Computed values

With r2SCAN meta-GGA, we obtain for one-dimensional long-period superstructure PdCu3 (space group P4/mmm) a shear elastic modulus of 58 GPa and an E of 156 GPa. With r2SCAN+rVV10, we obtain for Ca3Cu2Ge3O12 (space group No. 230) a shear elastic modulus of 76 GPa and an E of 194 GPa. Calculations on maleevite (BaSi2B2O8) with r2SCAN meta-GGA yield a shear elastic modulus of 60 GPa and an E of 142 GPa. Calculations on Gd3AuO6 (space group P-1) with r2SCAN meta-GGA yield a shear elastic modulus of 62 GPa and an E of 162 GPa. With r2SCAN meta-GGA, we obtain for Rh2Ge (space group No. 225) a shear elastic modulus of 43 GPa and an E of 121 GPa. Calculations on Sr3SbBO3 (space group P63/mmc) with r2SCAN meta-GGA yield a shear elastic modulus of 39 GPa and an E of 95 GPa. Calculations on ScReAl (space group No. 74) with r2SCAN meta-GGA yield a shear elastic modulus of 78 GPa and an E of 201 GPa. With r2SCAN+rVV10, we obtain for Bi2GeSe4 (space group No. 166) a shear elastic modulus of 24 GPa and an E of 60 GPa. With r2SCAN meta-GGA, we obtain for AlSbO4 (space group C2/m) a shear elastic modulus of 82 GPa and an E of 214 GPa. With r2SCAN meta-GGA, we obtain for ZrCuP2 (space group No. 129) a shear elastic modulus of 69 GPa and an E of 178 GPa. Calculations on ZrNbGa (space group No. 194) with r2SCAN meta-GGA yield a shear elastic modulus of 72 GPa and an E of 185 GPa. Calculations on Hf3Al2 (space group No. 136) with r2SCAN meta-GGA yield a shear elastic modulus of 76 GPa and an E of 188 GPa. With r2SCAN+rVV10, we obtain for Sr2(O2)F2 (space group No. 12) a shear elastic modulus of 34 GPa and an E of 90 GPa. With r2SCAN meta-GGA, we obtain for Ni7Ge4 (space group No. 44) a shear elastic modulus of 60 GPa and an E of 163 GPa. With r2SCAN meta-GGA, we obtain for In2SnTe (space group P-4m2) a shear elastic modulus of 18 GPa and an E of 46 GPa. With r2SCAN+rVV10, we obtain for Ag3Sn2Ge3P6 (space group I-43m) a shear elastic modulus of 38 GPa and an E of 97 GPa. Calculations on Ag8Zn4Sc3NbF28 (space group No. 1) with r2SCAN meta-GGA yield a shear elastic modulus of 17 GPa and an E of 45 GPa. Calculations on CdMnCr4S8 (space group No. 216) with r2SCAN meta-GGA yield a shear elastic modulus of 36 GPa and an E of 94 GPa. With r2SCAN+rVV10, we obtain for Pr4SbSe3 (space group No. 65) a shear elastic modulus of 37 GPa and an E of 95 GPa. With r2SCAN+D4, we obtain for Y4As3 (space group No. 220) a shear elastic modulus of 38 GPa and an E of 97 GPa. With r2SCAN+rVV10, we obtain for ScCuGe (space group No. 189) a shear elastic modulus of 78 GPa and an E of 191 GPa. With r2SCAN+rVV10, we obtain for Mg23Zn8WTe32 (space group No. 111) a shear elastic modulus of 15 GPa and an E of 39 GPa. With r2SCAN+rVV10, we obtain for Ag2Cd2SnSe5 (space group No. 12) a shear elastic modulus of 29 GPa and an E of 78 GPa. With r2SCAN+rVV10, we obtain for CdZnPb2As4 (space group No. 82) a shear elastic modulus of 24 GPa and an E of 63 GPa. With r2SCAN+rVV10, we obtain for TaReSi (space group No. 62) a shear elastic modulus of 109 GPa and an E of 286 GPa. With r2SCAN+rVV10, we obtain for LaVGe3 (space group No. 194) a shear elastic modulus of 71 GPa and an E of 170 GPa. With r2SCAN meta-GGA, we obtain for ZrNbB2 (space group No. 38) a shear elastic modulus of 172 GPa and an E of 410 GPa. Calculations on SrNiF6 (space group No. 166) with r2SCAN+U yield a shear elastic modulus of 30 GPa and an E of 77 GPa. Calculations on SrGaAs (space group No. 62) with r2SCAN meta-GGA yield a shear elastic modulus of 28 GPa and an E of 69 GPa. With r2SCAN meta-GGA, we obtain for Ta3MnFe8 (space group No. 156) a shear elastic modulus of 105 GPa and an E of 264 GPa. Calculations on RbLuZnSe3 (space group No. 63) with r2SCAN+rVV10 yield a shear elastic modulus of 20 GPa and an E of 49 GPa. With r2SCAN meta-GGA, we obtain for NaCl-type lanthanum monoselenide a shear elastic modulus of 34 GPa and an E of 88 GPa.